First-principles data

## ordered LiBeP0.5Sb0.5 (No. 99)
r2SCAN results
calculated band gap E_g: 0.94 eV

## Ag2CdZrTe4 (No. 121)
HSE06 results
calculated band gap E_g: 1.28 eV

## HfNbCSi (No. 31)
HSE06 results
calculated band gap E_g: 0.00 eV

## VBiO5 (No. 15)
DD-r2SCANH results
calculated band gap E_g: 2.97 eV